DFT results

Q: What does r²SCAN give for Sb replacing Bi (5-fold site) in tetragonal AuSnBi₂ (P4/nmm) (on 1 of 16 sublattice sites)?
A: The density of states N(E) averaged over approximately EF ± 0.4 eV is 0.507 states/eV per atom.

Q: What does HSE03 give for Mo replacing Mn (next to 4 Co and 4 Mn) in cubic Mn₂CoSn (F-43m) (on 1 of 16 sublattice sites)?
A: The density of states N(E) averaged over approximately EF ± 0.4 eV is 0.264 states/eV per atom, the spin polarization near the Fermi level is -16.75 %, the total magnetization of the cell is 70.93 μ_B and the maximum local spin moment is 3.973 μ_B.

Task: estimate the HSE06 result for Ni replacing Pd in trigonal Zr₃PtPd₂Al₃ (P31m) (on 1 of 6 sublattice sites).
Answer: density of states N(E) averaged over approximately EF ± 0.4 eV 0.467 states/eV per atom

Task: estimate the HSE06 result for W replacing Pt (site 1 of 2) in D0c Pt₃Al (on 1 of 24 sublattice sites).
Answer: density of states N(E) averaged over approximately EF ± 0.4 eV 0.362 states/eV per atom

Task: estimate the MS1 result for neutral interstitial S in tetragonal AuCu₂GaS₄ (I-42m) (supercell size: 32 atoms).
Answer: density of states N(E) averaged over approximately EF ± 0.4 eV 0.513 states/eV per atom

Task: estimate the r²SCAN result for Al replacing Ga in tetragonal CrPt₆Ga (P4/mmm) (on 1 of 4 sublattice sites).
Answer: density of states N(E) averaged over approximately EF ± 0.4 eV 0.884 states/eV per atom, spin polarization near the Fermi level 39.12 %, total magnetization of the cell 11.89 μ_B and maximum local spin moment 3.255 μ_B

Q: What does mTASK give for vanadium replacing Mo in rhombohedral Mo₂Cr₃Fe (R-3m) (on 1 of 8 sublattice sites)?
A: The density of states N(E) averaged over approximately EF ± 0.4 eV is 1.201 states/eV per atom.

Task: estimate the v2-sregTM result for a neutral Ta vacancy (site 1 of 2) in Ta2MoSe4Te2 (P3m1) (36-atom cell) (remark: doubtful: the cells may differ in a second way, such as a distortion that only some of them made, so their differences needn't come from the stated change).
Answer: density of states N(E) averaged over approximately EF ± 0.4 eV 0.552 states/eV per atom

Task: estimate the PBEsol result for a neutral Sn vacancy in trigonal URuSn (P31m) (supercell size: 27 atoms).
Answer: density of states N(E) averaged over approximately EF ± 0.4 eV 1.918 states/eV per atom, spin polarization near the Fermi level 51.60 %, total magnetization of the cell 11.67 μ_B and maximum local spin moment 1.510 μ_B

Task: estimate the HISS result for NbCo2 (Fd-3m) (remark: doubtful: the cells may be in different spin or electronic states, so their differences needn't come from the stated change).
Answer: density of states N(E) averaged over approximately EF ± 0.4 eV 0.697 states/eV per atom

Task: estimate the PBEsol result for TiNbCo2Al2 (Pm).
Answer: density of states N(E) averaged over approximately EF ± 0.4 eV 0.690 states/eV per atom

Q: What does HSE06 give for hexagonal Ta₄AlB₁₀ (P6/mmm)?
A: The density of states N(E) averaged over approximately EF ± 0.4 eV is 0.211 states/eV per atom, the G_VRH is 170.6 GPa, the isotropic Young's modulus in the Voigt–Reuss–Hill (VRH) scheme is 425.2 GPa, the single-crystal elastic constant C11 is 620.7 GPa, the single-crystal elastic constant C12 is 103.9 GPa and the single-crystal elastic constant C13 is 165.0 GPa.

Task: estimate the HSE06 result for Bi substituting for W (site 1 of 4) in Nb2W2CN3 (P3m1) (25% Bi).
Answer: density of states N(E) averaged over approximately EF ± 0.4 eV 0.195 states/eV per atom

Task: estimate the HSE06 result for orthorhombic RhNi₅In₃Sn₃ (Pmm2).
Answer: density of states N(E) averaged over approximately EF ± 0.4 eV 0.352 states/eV per atom

Q: What does r²SCAN give for Ta replacing W in tetragonal W₄MoO₁₂ (I4/mmm) (on 1 of 8 sublattice sites)?
A: The density of states N(E) averaged over approximately EF ± 0.4 eV is 0.304 states/eV per atom, the spin polarization near the Fermi level is 6.21 % and the maximum local spin moment is 1.246 μ_B.

Q: What does PBEsol give for Hf substituting for Zr (site 1 of 3) in Zr6NbC7 (R-3m) (1 in 18)?
A: The density of states N(E) averaged over approximately EF ± 0.4 eV is 0.219 states/eV per atom.

Q: What does r²SCAN give for neutral interstitial Y in monoclinic Y₅ZrSb₆ (C2/m) (supercell size: 36 atoms)?
A: The density of states N(E) averaged over approximately EF ± 0.4 eV is 0.406 states/eV per atom.

Task: estimate the OFR2 result for In replacing Zn (6-fold site) in rhombohedral Nb₆Zn₇ (R-3m) (on 1 of 28 sublattice sites).
Answer: density of states N(E) averaged over approximately EF ± 0.4 eV 0.629 states/eV per atom

Q: What does HISS give for tetragonal YC₂ (I4/mmm)?
A: The density of states N(E) averaged over approximately EF ± 0.4 eV is 0.210 states/eV per atom.

Q: What does r2SCAN+D3(BJ) give for As replacing S (site 3 of 4) in hexagonal NbS₂ (P-6m2) (on 1 of 24 sublattice sites)?
A: The density of states N(E) averaged over approximately EF ± 0.4 eV is 0.699 states/eV per atom.

Task: estimate the MS-B86bl result for neutral W on the Al site (site 1 of 6) in orthorhombic TiNbW₂Al₁₂ (Pmmm) (supercell size: 32 atoms).
Answer: density of states N(E) averaged over approximately EF ± 0.4 eV 0.349 states/eV per atom

Task: estimate the optB88-vdW result for hexagonal Hf₃C₂Sb (P6₃/mmc).
Answer: density of states N(E) averaged over approximately EF ± 0.4 eV 0.346 states/eV per atom

Task: estimate the HSE06 result for a neutral In vacancy (site 4 of 6) in monoclinic In₃N₂As (Cm) (supercell size: 36 atoms).
Answer: density of states N(E) averaged over approximately EF ± 0.4 eV 0.193 states/eV per atom

Q: What does r²SCAN give for Cd replacing Zn (next to 5 Ir, 1 Sr and 4 Zn) in monoclinic SrIr₅Zn₇ (C2) (on 1 of 14 sublattice sites)?
A: The density of states N(E) averaged over approximately EF ± 0.4 eV is 0.535 states/eV per atom.